Calculated properties

r2SCAN gives InTi2N (space group R-3m) an electron occupation of the 2p subshell per nitrogen atom of 4.1 and a centroid of the occupied N 2p PDOS (E_F = 0) of -5.66 eV.
r2SCAN predicts that ZnAu2Sc3 (space group P-3m1) has an electron occupation of the 3d subshell per scandium atom of 2.0, a centroid of the occupied Sc 3d PDOS (E_F = 0) of -2.19 eV, an electron occupation of the 5d subshell per gold atom of 9.6, a centroid of the occupied Au 5d PDOS (E_F = 0) of -5.29 eV, an electron occupation of the 3d subshell per zinc atom of 9.9 and a centroid of the occupied Zn 3d PDOS (E_F = 0) of -7.40 eV.
r2SCAN gives Sc2RhIr (space group Fm-3m) an electron occupation of the 3d subshell per scandium atom of 1.8, a centroid of the occupied Sc 3d PDOS (E_F = 0) of -2.84 eV, an electron occupation of the 4d subshell per rhodium atom of 8.4, a centroid of the occupied Rh 4d PDOS (E_F = 0) of -2.88 eV, an electron occupation of the 5d subshell per iridium atom of 8.1 and a centroid of the occupied Ir 5d PDOS (E_F = 0) of -3.08 eV.
r2SCAN predicts that Na2SrZn2O4 (space group C2/m) has an electron occupation of the 3d subshell per zinc atom of 9.9, an occupied Zn 3d band centre relative to the VBM of -5.02 eV, an electron occupation of the 2p subshell per oxygen atom of 5.3 and an occupied O 2p band centre relative to the VBM of -1.61 eV.
r²SCAN+rVV10 predicts that C20H22N2O10S2Zn (space group C2/m) has an electron occupation of the 2p subshell per nitrogen atom of 3.7, an occupied N 2p band centre relative to the VBM of -4.46 eV, an electron occupation of the 1s subshell per hydrogen atom of 0.6, an occupied H 1s band centre relative to the VBM of -6.14 eV, an electron occupation of the 3d subshell per zinc atom of 10 and an occupied Zn 3d band centre relative to the VBM of -4.03 eV.
r2SCAN gives Ru2GaSn (space group Fm-3m) an electron occupation of the 5s subshell per tin atom of 1.1, a centroid of the occupied Sn 5s PDOS (E_F = 0) of -8.64 eV, an electron occupation of the 5p subshell per tin atom of 2.4 and a centroid of the occupied Sn 5p PDOS (E_F = 0) of -4.32 eV.
r2SCAN predicts that PuGe2 (space group I41/amd) has an electron occupation of the 6d subshell per plutonium atom of 2.3, a centroid of the occupied Pu 6d PDOS (E_F = 0) of -3.47 eV, an electron occupation of the 5f subshell per plutonium atom of 5.5, a centroid of the occupied Pu 5f PDOS (E_F = 0) of -0.98 eV, an electron occupation of the 4s subshell per germanium atom of 1.2 and a centroid of the occupied Ge 4s PDOS (E_F = 0) of -8.83 eV.
r2SCAN gives FeTaTi3 (space group C2/m) an electron occupation of the 3d subshell per titanium atom of 2.9, a centroid of the occupied Ti 3d PDOS (E_F = 0) of -1.62 eV, an electron occupation of the 5d subshell per tantalum atom of 4.2, a centroid of the occupied Ta 5d PDOS (E_F = 0) of -1.79 eV, an electron occupation of the 3d subshell per iron atom of 6.9 and a centroid of the occupied Fe 3d PDOS (E_F = 0) of -1.91 eV.
r²SCAN+U predicts that RaLaCuO5B (space group P4bm) has an electron occupation of the 2p subshell per boron atom of 1.0, an occupied B 2p band centre relative to the VBM of -4.36 eV, an electron occupation of the 2p subshell per oxygen atom of 5.0 and an occupied O 2p band centre relative to the VBM of -2.43 eV.
r2SCAN gives CsC4O2N2H3S (space group C2/m) an electron occupation of the 2p subshell per nitrogen atom of 3.7, an occupied N 2p band centre relative to the VBM of -6.68 eV, an electron occupation of the 1s subshell per hydrogen atom of 0.6, an occupied H 1s band centre relative to the VBM of -7.54 eV, an electron occupation of the 3p subshell per sulfur atom of 4.5 and an occupied S 3p band centre relative to the VBM of -1.51 eV.
r2SCAN predicts that Eu2Mg(BO3)2 (space group C2/m) has an electron occupation of the 5d subshell per europium atom of 0.8, an occupied Eu 5d band centre relative to the VBM of -6.92 eV, an electron occupation of the 4f subshell per europium atom of 7.0, an occupied Eu 4f band centre relative to the VBM of -0.24 eV, an electron occupation of the 2p subshell per boron atom of 1.0 and an occupied B 2p band centre relative to the VBM of -8.58 eV.
r²SCAN+rVV10 gives CuGaGeTe4 (space group I-4) an electron occupation of the 3d subshell per copper atom of 9.8, an occupied Cu 3d band centre relative to the VBM of -2.33 eV, an electron occupation of the 4s subshell per gallium atom of 1.2, an occupied Ga 4s band centre relative to the VBM of -7.36 eV, an electron occupation of the 4p subshell per gallium atom of 1.9 and an electron occupation of the 4s subshell per germanium atom of 1.5.